DFT results

We ran detailed balance with unit sticking on optB88-vdW//rev-vdW-DF2 on Mo(PhEt)2 adsorbed on Mo(111) (PhEt: ethylbenzene) (remark: the same calculation in rev-vdW-DF2 missed its lab check on binding energies; some starts fell apart, so it may be short-lived) and found that its log10 of the desorption rate constant in s⁻¹ at 200 °C is -5.9, its log10 of the desorption rate constant in s⁻¹ at 300 °C is -1.8 and its log10 of the desorption rate constant in s⁻¹ at 400 °C is 1.1.